{"compound": "P21/c ZrO2 with 6.25% of the cations replaced by Gd, charge-balanced by O vacancies at 1.56% site concentration", "system": "clamped to the polar phase's (001) plane at -2% biaxial strain, in its own lowest orientation, one quasi-random Zr30Gd2O63 cell", "method": "r²SCAN+rVV10", "effective coordination number of gadolinium": 6.7, "average bond distance of Gd to its bonded neighbors [Å]": 2.275, "effective coordination number of zirconium": 6.5, "average bond distance of Zr to its bonded neighbors [Å]": 2.119, "effective coordination number of oxygen": 3.3, "average bond distance of O to its bonded neighbors [Å]": 2.125}
{"compound": "isolated neutral H–Zn diatomic system", "system": "lowest electronic state found, relative to the separate atoms", "method": "scalar-relativistic CCSD(T)", "remark": "not checked against measurements", "V(r = 0.25 Å) [eV]": 407.0, "V(r = 0.3 Å) [eV]": 261.7, "V(r = 0.35 Å) [eV]": 174.8, "V(r = 0.4 Å) [eV]": 121.0, "V(r = 0.45 Å) [eV]": 86.48, "V(r = 0.5 Å) [eV]": 63.51}